Calculated properties

HISS predicts that rhombohedral Pb₂SiC in R3m, No. 160 (under an applied pressure of 0.5 GPa) has a computed VBM–CBM gap of 0.00 eV.

HSE predicts that tetragonal In₂CS in I-42d, No. 122 (+4.5% strain along [110], no Poisson relaxation) has a threshold energy for strong absorption (10 per micrometer) of 2.890 eV, a spectral reflectance at 589 nm of 23.03 %, a real part of the complex refractive index at 589 nm of 2.830, a 589 nm extinction coefficient of 0.193, a real part of the complex refractive index at 193 nm of 2.058 and a 193 nm extinction coefficient of 2.071.

r²SCAN gives orthorhombic Nb₂Sn₃Ge (niobium tin germanide) in Fdd2, No. 43 a mean atomic volume of 21.4 Å³/atom.

r²SCAN predicts that hexagonal V₄InC₂As in P-6m2, No. 187 has an incompressibility of 180 GPa.